## Al(Me-amd)(CH3)2 surface species on Al/Sc-terminated Al3Sc(111), Me-amd: N,N'-dimethylacetamidinate
rev-vdW-DF2 results
remark: this method missed its lab check
E_ad (negative = bound): -1.32 eV
E_form using solid Al and CH4, NH3 and H2 gases as references: 3.27 eV

## a 2-atom Ti cluster on bare TiC(100), lowest form found, unreacted with the surface
RPBE results
remark: the same calculation in r2SCAN+rVV10 missed its lab check
per-atom dissociation energy of the supported cluster into isolated adatoms: 0.26 eV
E_detach (one atom to an isolated adatom): 0.51 eV
E_form per atom (vs. bulk metal): 0.99 eV
cohesive energy per atom of the adsorbed cluster, including its bonding to the surface, vs. free atoms (positive = bound): 3.82 eV

## amorphous MoO3 with 4.1 OH per nm² (a model of molybdenum's native oxide), full inhibitor layer of (dimethylamino)trimethylsilane (bound by SiMe3(NMe2) + H* → SiC3H9* + C2H7N), 1.46 nm² cell, 2.7 molecules per nm²
rev-vdW-DF2//r²SCAN+rVV10 results
remark: r2SCAN+rVV10 missed its lab check on layers' densities and losses; one patch of a glass that a learned potential made
average reaction energy per molecule: -0.84 eV
reaction energy of re-inserting the least stable molecule into the layer: -0.69 eV

## gaseous AlH(SMe), name: hydrido(methanethiolato)aluminium
ωB97M-V//ωB97X-D3(BJ) results
E(cation, optimized) − E(cation, neutral geometry): -0.82 eV
E(anion, optimized) − E(anion, neutral geometry): -0.40 eV

## bixbyite indium oxide (Ia-3), N replacing O neighboring F replacing O, charge +1, spin 1/2, about C1 symmetry, nucleus: In with 5 O at 2.13 to 2.26 Å and 1 N at 2.20 Å, 2.2 Å from the atom with the most spin
hybrid DFT (HSE06) results
remark: the isotropic part lacks core polarization
¹¹⁵In isotropic hyperfine constant: -152 MHz
anisotropic ¹¹⁵In hyperfine interaction constant b (A∥ = a + 2b): -3.43 MHz

## the reactant complex of the gas-phase addition MoOCl3 + NH3 → Mo(NH2)(OH)Cl3, doublet
ωB97M-V//ωB97X-D3(BJ) results
remark: not checked against measurements
H_rel (298 K, separated reactants as zero): -129.8 kJ mol⁻¹

## (101) surface of α-cristobalite SiO2 with 4.9 fluorine atoms per square nanometer, etch step (*O)3SiF + FNO(g) → (*O)2SiF2 + *ONO (FNO breaking the Si-O back bond), simulation cell of 1.63 nm²
transition-state theory on rev-vdW-DF2//r²SCAN+rVV10 results
remark: r2SCAN+rVV10 missed its lab check on barriers; a lower path may exist
log10 of the reaction rate per free site in s⁻¹ from the gas phase at 1 Torr and 25 °C: -7.3
log10 of the reaction rate per free site in s⁻¹ from the gas phase at 1 Torr and 250 °C: -3.6
log10 of the reaction rate per free site in s⁻¹ from the gas phase at 1 Torr and 600 °C: -1.5
common logarithm of the rate coefficient in s⁻¹ for crossing the barrier from the adsorbed state at 25 °C: -0.4
common logarithm of the rate coefficient in s⁻¹ for crossing the barrier from the adsorbed state at 250 °C: 4.5

## gaseous Cp, name: cyclopentadienyl radical
binary-encounter-Bethe (BEB) theory on Hartree-Fock orbitals with an ωB97M-V threshold results
remark: not checked against measurements
10 eV total electron ionisation (EI) cross-section: 0.298 Å²
12 eV total electron ionisation (EI) cross-section: 0.840 Å²
15 eV total electron ionisation (EI) cross-section: 1.75 Å²
20 eV total electron ionisation (EI) cross-section: 3.88 Å²
30 eV total electron ionisation (EI) cross-section: 7.24 Å²
50 eV total electron ionisation (EI) cross-section: 10.1 Å²

## gas-phase dissociative electron attachment e⁻ + HfCl3(OiPr) → HfCl2(OiPr) + Cl⁻
r²SCAN-D4//ωB97X-D3(BJ) results
remark: not checked against measurements
thermochemical threshold at 0 K: 1.73 eV

## 4H-SiC (P63mc), interstitial Si, 4H polytype, charge 0, on the Si site with 4 C at 1.89 to 1.90 Å, atom: C with 5 Si at 1.89 to 2.03 Å, 1.9 Å from the defect
PBEsol ΔSCF on r²SCAN geometries results
remark: such values missed their lab check
ΔE_B(C 1s) relative to the same site in the perfect lattice: 0.84 eV
C 1s core-level binding energy shift relative to the average over C sites in the perfect crystal: 0.86 eV

## aminated monoclinic HfO2(001), with 3.8 bridging NH2 and 3.8 bridging OH per nm², etch step *Hf + *OH + HBr(g) → *Hf-Br + H2O(g) (HBr turning OH into H2O), surface area of 1.06 nm² per cell
rev-vdW-DF2//r²SCAN+rVV10 results
remark: not checked against measurements; the surface is metastable, as it has a lower form
reactant adsorption energy before reaction (negative means binding): -0.28 eV

## β-Si3N4(0001) bearing 6.0 NH2 groups and 6.0 NH groups per nm², reaction N-H* + SiMe3(NEt2) → N-SiMe3* + HNEt2 (first ligand exchange), A = 1.50 nm² per surface cell
HSE06-D3(BJ)//r²SCAN+rVV10 results
remark: r2SCAN+rVV10 missed its lab check on barriers; a higher saddle may lie on the way; the by-product is still bonded
reverse activation energy from the adsorbed products: 0.14 eV

## rutile titanium dioxide, H interstitial neighboring a H interstitial, charge 0, spin 1, about C1 symmetry, nucleus: Ti with 6 O at 1.99 to 2.04 Å, 5.46 Å from the atom with the most spin
r²SCAN on HSE06 geometries results
∫(ρ↑ − ρ↓) dV over the atom's Voronoi cell: 0.483 electrons

## isolated neutral Fe–Cu diatomic system, lowest state identified, atoms colliding head-on, vs. initial relative kinetic energy
scalar-relativistic CCSD(T) results
remark: not checked against measurements
r_min(E = 3000 eV): 0.3737 Å

## nitrogen dangling bond backed by two silicon atoms in the vicinity of the interface between a nitrided SiO2 film and (110)-oriented silicon, 0.2 angstroms inside the silicon from interface 2
DFT (r2SCAN) results
remark: one site in one model; one charge is only metastable; the defect moves or rebonds away from this site; the same calculation in HSE06 failed its lab check
0/-1 CTL with respect to the VBM of Si: 1.12 eV

## CH3OH* dissociation to CH2OH* and H* on the Mo/N termination of β-Mo2N(001)
rev-vdW-DF2 results
remark: not checked against measurements; the program warned about an electronic state
reaction energy relative to isolated adsorbed species, without coadsorbate interactions: -0.18 eV